Calculated properties

tetragonal monostrontium ruthenate [I4/mcm, #140] (biaxially strained by -2.4% in the (100) plane, cell otherwise fixed) was studied in MACE-MPA-0 (machine-learned potential), where its energy relative to the unstrained cell equals 18.12 meV/atom and its mean in-plane stress, positive in tension equals -10.21 GPa.